Calculated properties

| Crystal | System | Method | Remark | Result |
|---|---|---|---|---|
| excess Al atom in a SiC:H dielectric with 42% H | cell average, taking the minimum-energy configuration from each cell | PBEsol on r²SCAN geometries | not checked against measurements; the glass is a bond-switching model | (0/+) level relative to the valence band maximum 1.32 eV |
| Cr substituting for Se in free-standing monolayer 2H-MoSe2 | - | dielectric-dependent range-separated hybrid r²SCAN | such values missed their lab check | (0/+) level relative to the valence band maximum 0.62 eV; (0/+) level's depth below the conduction band minimum 1.81 eV; vacuum-aligned ε(+1/0) -5.36 eV; (-/0) level relative to the valence band maximum 1.49 eV; (-/0) level's depth below the conduction band minimum 0.95 eV; vacuum-aligned ε(0/-1) -4.50 eV |
| a vacancy of Te in free-standing monolayer GaTe | - | r²SCAN+rVV10 with spin–orbit coupling | such values missed their lab check | (+/2+) level relative to the valence band maximum -0.40 eV; (+/2+) level's depth below the conduction band minimum 2.12 eV; vacuum-aligned ε(+2/+1) -5.81 eV; (0/+) level relative to the valence band maximum -0.14 eV; (0/+) level's depth below the conduction band minimum 1.85 eV; vacuum-aligned ε(+1/0) -5.55 eV |
| diamond cubic silicon | point defect Sc_Si, overall spin moment 0 μB when the defect charge is +1, 1 μB when it is 0, metastable arrangement when it is 0 | DD-r²SCAN | it has rearranged away from the named sites | (0/+) level relative to the valence band maximum 0.37 eV; (0/+) level's depth below the conduction band minimum 0.77 eV |